DFT results

Q: What does r²SCAN with semicore states give for an O atom (bonded to 1 Ga and 3 Zn at 1.86 to 2.09 Å) in amorphous Ga-Zn oxide (Ga:Zn = 1:1) (defect-free, quenched sample 5) (remark: such values missed their lab check; a learned potential made the glass)?
A: The quadrupole coupling C_Q of ¹⁷O is 3.77 MHz.

Task: estimate the DFT (r2SCAN) result for an O atom (bonded to 1 In, 1 Ga and 1 Zn; 3.36 Å from the defect) at an O vacancy with one H 4.3 Å away (charge +1; as H on metal; the missing O was bonded to 3 Ga and 1 Zn; the metals nearest to the vacant site are Ga at 2.1 Å, Zn at 2.2 Å, Ga at 2.4 Å, Ga at 2.5 Å and Ga at 3.1 Å) in amorphous InGaZnO4 of low density (5.53 g/cm³) (remark: such values missed their lab check; a learned potential made the glass; the structure isn't a minimum in HSE06).
Answer: quadrupole coupling C_Q of ¹⁷O 4.03 MHz and field-gradient asymmetry η 0.09

Q: What does DFT (r2SCAN) give for an O atom (bonded to 3 In and 1 Ga; 2.76 Å from the defect) at an O vacancy (charge 0; the missing O was bonded to 1 In and 2 Ga; nearest metals Ga at 1.7 Å, Ga at 2.0 Å, In at 2.4 Å, In at 2.9 Å and Ga at 3.7 Å) in amorphous In-Ga oxide (In:Ga = 2:1) (remark: such values missed their lab check; a learned potential made the glass; it may ionize in a larger cell)?
A: The quadrupole coupling C_Q of ¹⁷O is -2.67 MHz and the field-gradient asymmetry η is 0.59.

Q: What does HSE06 on r²SCAN geometries give for an O atom (bonded to 1 In and 2 Zn; 2.93 Å from the defect) at an O vacancy holding two H (charge 0; as two H on metals; the missing O was bonded to 4 Zn; nearest metals Zn at 1.8 Å, Zn at 2.1 Å, Zn at 2.4 Å, Zn at 2.8 Å and Ga at 3.4 Å) in amorphous In-Ga-Zn oxide (In:Ga:Zn = 1:3:6) (remark: such values missed their lab check; a learned potential made the glass)?
A: The quadrupole coupling C_Q of ¹⁷O is 4.76 MHz.

Task: estimate the DFT (r2SCAN) result for an O atom (bonded to 2 Ga and 1 Zn; 3.90 Å from the defect) at an O vacancy (charge 0; the missing O was bonded to 2 In, 1 Ga and 1 Zn; nearest metals Zn at 1.7 Å, In at 2.1 Å, In at 2.1 Å, Ga at 2.5 Å and In at 3.3 Å) in In-Ga-Zn oxide (amorphous, 1:2:1 metal atomic ratio) (remark: such values missed their lab check; a learned potential made the glass).
Answer: quadrupole coupling C_Q of ¹⁷O 5.02 MHz and field-gradient asymmetry η 0.32

Task: estimate the r²SCAN with semicore states result for an O atom (bonded to 1 In, 2 Ga and 1 Zn at 1.98 to 2.22 Å) in In-Ga-Zn oxide (amorphous, 1:4:1 metal atomic ratio) (defect-free quenched configuration #4) (remark: such values missed their lab check; a learned potential made the glass).
Answer: quadrupole coupling C_Q of ¹⁷O 3.29 MHz

Q: What does DFT (r2SCAN) give for an O atom (neighbours Zn at 1.91 Å (which has 4 O), Zn at 1.94 Å (4 O), Zn at 2.00 Å (4 O), Zn at 2.01 Å (3 O); 2.55 Å from the defect) at interstitial H (charge -1; as H on metal; nearest metals Zn at 1.7 Å, Zn at 1.8 Å, Zn at 2.2 Å, Zn at 2.7 Å and Zn at 2.7 Å) in amorphous In-Zn oxide (In:Zn = 1:5) (remark: such values missed their lab check; a learned potential made the glass; usually not the lowest form at this charge)?
A: The quadrupole coupling C_Q of ¹⁷O is -2.62 MHz and the field-gradient asymmetry η is 0.20.

Task: estimate the LAK on r²SCAN geometries result for an O atom (bonded to 2 Ga and 1 Zn; 2.64 Å from the defect) at an O vacancy holding two H (charge 0; as two H on metals; the missing O was bonded to 3 Ga; nearest metals Ga at 1.8 Å, Ga at 2.1 Å, Ga at 2.2 Å, Zn at 3.4 Å and Ga at 3.5 Å) in amorphous Ga-Zn-O with Ga:Zn = 2:1 (remark: such values missed their lab check; a learned potential made the glass).
Answer: quadrupole coupling C_Q of ¹⁷O -4.96 MHz

Task: estimate the LAK on r²SCAN geometries result for an O atom (bonded to 2 Ga and 2 Zn; 3.25 Å from the defect) at an O vacancy holding one H (charge -1; as H on metal; the missing O was bonded to 2 Ga and 2 Zn; nearest metals Ga at 1.8 Å, Zn at 2.2 Å, Ga at 2.4 Å, Zn at 3.3 Å and Ga at 3.6 Å) in In-Ga-Zn oxide (amorphous, 1:3:2 metal atomic ratio) (remark: such values missed their lab check; a learned potential made the glass; metals trap two of the electrons, and in HSE06 such forms are almost never as stable as charge +1).
Answer: quadrupole coupling C_Q of ¹⁷O 1.85 MHz

Q: What does r²SCAN with semicore states give for an O atom (bonded to 3 In and 1 Ga at 2.00 to 2.37 Å) in In-Ga-Zn oxide (amorphous, 2:3:1 metal atomic ratio) (defect-free quenched configuration #6) (remark: such values missed their lab check; a learned potential made the glass)?
A: The quadrupole coupling C_Q of ¹⁷O is 2.50 MHz.

Q: What does LAK on r²SCAN geometries give for an O atom (bonded to 3 In and 1 Zn; 3.00 Å from the defect) at interstitial H (charge +1; as a hydroxyl; nearest metals Zn at 2.5 Å, In at 2.6 Å, In at 2.7 Å, Zn at 2.9 Å and In at 3.1 Å) in In-Ga-Zn oxide (amorphous, 2:1:2 metal atomic ratio) (remark: such values missed their lab check; a learned potential made the glass; the sign means little, as η is near 1)?
A: The quadrupole coupling C_Q of ¹⁷O is 2.92 MHz.

Q: What does DFT (r2SCAN) give for an O atom (neighbours Ga at 1.77 Å (which has 4 O), Ga at 1.90 Å (5 O); 3.57 Å from the defect) at an O vacancy holding one H (charge -1; as H on metal; the missing O was bonded to 3 Ga; nearest metals Ga at 1.6 Å, Ga at 2.1 Å, Ga at 2.2 Å, Zn at 3.2 Å and Ga at 3.6 Å) in amorphous Ga-Zn-O with Ga:Zn = 5:1 (remark: such values missed their lab check; a learned potential made the glass; metals trap two of the electrons)?
A: The quadrupole coupling C_Q of ¹⁷O is -6.64 MHz and the field-gradient asymmetry η is 0.28.

Q: What does HSE06 on r²SCAN geometries give for an O atom (bonded to 1 Ga and 2 Zn; 2.86 Å from the defect) at interstitial H (charge -1; as H on metal; nearest metals Zn at 1.7 Å, Zn at 1.7 Å, Ga at 2.9 Å, Zn at 3.2 Å and Zn at 3.2 Å) in amorphous Ga-Zn-O with Ga:Zn = 1:5 (remark: such values missed their lab check; a learned potential made the glass; usually not the lowest form at this charge)?
A: The quadrupole coupling C_Q of ¹⁷O is 4.80 MHz.

Task: estimate the HSE06 on r²SCAN geometries result for an O atom (bonded to 3 In; 3.00 Å from the defect) at an O vacancy holding one H (charge -1; as H on metal; the missing O was bonded to 2 In and 2 Ga; nearest metals Ga at 2.3 Å, In at 2.3 Å, Ga at 2.5 Å, In at 2.7 Å and Ga at 2.8 Å) in amorphous In-Ga oxide (In:Ga = 1:1) (remark: such values missed their lab check; a learned potential made the glass; it may ionize in a larger cell; metals trap two of the electrons, and in HSE06 such forms are almost never as stable as charge +1).
Answer: quadrupole coupling C_Q of ¹⁷O 4.38 MHz

Q: What does LAK on r²SCAN geometries give for an O atom (bonded to 4 Zn; 2.80 Å from the defect) at an O vacancy holding one H (charge +1; as H on metal; the missing O was bonded to 1 In, 1 Ga and 2 Zn; nearest metals Ga at 1.8 Å, Zn at 2.0 Å, In at 2.5 Å, Zn at 2.6 Å and Ga at 3.2 Å) in amorphous In-Ga-Zn oxide (In:Ga:Zn = 1:1:4) (remark: such values missed their lab check; a learned potential made the glass)?
A: The quadrupole coupling C_Q of ¹⁷O is 2.86 MHz.

Q: What does DFT (r2SCAN) give for an O atom (neighbours Zn at 2.04 Å (which has 4 O), Zn at 2.05 Å (3 O), In at 2.06 Å (6 O), In at 2.13 Å (6 O); 3.56 Å from the defect) at an O vacancy holding one H (charge -1; as H on metal; the missing O was bonded to 1 In, 1 Ga and 1 Zn; nearest metals In at 1.9 Å, Ga at 2.0 Å, Zn at 2.4 Å, In at 2.5 Å and Ga at 3.0 Å) in amorphous In-Ga-Zn oxide (In:Ga:Zn = 3:2:1) (remark: such values missed their lab check; a learned potential made the glass; it may ionize in a larger cell; metals trap two of the electrons, and in HSE06 such forms are almost never as stable as charge +1; includes a lasting rearrangement of the glass)?
A: The quadrupole coupling C_Q of ¹⁷O is 3.37 MHz and the field-gradient asymmetry η is 0.73.